Simulation summary

a-InGaZnO$_4$ cooled at a rate of 3 × 10¹² K/s, Zn atom (neighbours O at 1.97, 2.05, 2.14 and 2.32 Å; H at 1.65 Å; nearest metal Zn at 2.70 Å; 1.65 Å from the defect) at interstitial H (charge -1; as H on metal; nearest metals Zn at 1.6 Å, Zn at 1.8 Å, Ga at 3.0 Å, Zn at 3.4 Å and Zn at 3.4 Å) / HSE06 on r2SCAN geometries (remark: such values missed their lab check; a learned potential made the glass; usually not the lowest form at this charge; includes a lasting rearrangement of the glass) / ⁶⁷Zn quadrupole coupling constant (C_Q) 21.4 MHz / quadrupolar asymmetry 0.70